Computed values

| crystal | system | functional | remark | isotropic hyperfine coupling constant of ¹⁷⁷Hf [MHz] | axial part (A∥ − A_iso)/2 of the ¹⁷⁷Hf hyperfine tensor [MHz] |
|---|---|---|---|---|---|
| baddeleyite-type hafnium dioxide | nearest-neighbor Al_Hf–W_Hf pair, charge -2, spin 3/2, about C1 symmetry, nucleus: Hf with 7 O at 2.03 to 2.27 Å, 3.12 Å from the atom with the most spin | PBEsol on HSE06 geometries | hardly checked against measurements for such a metal; the isotropic part lacks core polarization | 8.73 | 0.24 |